DFT results

Task: estimate the DFT (PBEsol) result for the neutral selenium vacancy in Cd2HgSeTe2 (#5) (24-atom cell, from the pure elements).
Answer: formation energy E_f 1.91 eV

Q: What does r2SCAN meta-GGA give for a neutral W vacancy (next to 4 Mo and 4 W) in W2Mo (Cmmm) (24-atom cell, W-rich)?
A: The formation energy E_f is 3.66 eV.

Q: What does GAM give for a neutral tin antisite on the sulfur site (next to 1 Pt and 2 Sn) in PtS8Sn3 (#166) (24-atom cell, from the pure elements) (remark: doubtful: it includes the strain energy of another functional's geometry)?
A: The formation energy E_f is 1.03 eV.

Q: What does PET-OMat-S (machine-learned potential) give for the neutral iron vacancy (next to 2 Fe, 6 Ni and 4 Pt) in Fe4Ni5Pt3 (#6) (24-atom cell, from the pure elements)?
A: The formation energy E_f is 1.55 eV.

Task: estimate the r²SCAN+rVV10 result for a neutral Hf vacancy (10-fold site) in a sheet of Hf3Se2 (20-atom cell, Hf-rich) (remark: doubtful: it includes the strain energy of another functional's geometry).
Answer: formation energy E_f 3.81 eV

Task: estimate the r2SCAN meta-GGA result for a neutral Pt vacancy (4-fold site) in PtPdSi (Cm) (27-atom cell, from the pure elements) (remark: doubtful: it includes the strain energy of another functional's geometry).
Answer: formation energy E_f 1.02 eV

Q: What does HSE06 hybrid DFT give for the neutral ruthenium vacancy in Mo3Ru (#223) (32-atom cell, Ru-rich) (remark: doubtful: it includes the strain energy of another functional's geometry)?
A: The formation energy E_f is 3.43 eV.

Q: What does DFT (PBEsol) give for a neutral lanthanum antisite on the nickel site (next to 3 Ga, 1 La, 3 Ni and 3 Y) in Ga2LaNi4Y (#187) (32-atom cell, from the pure elements)?
A: The formation energy E_f is 2.29 eV.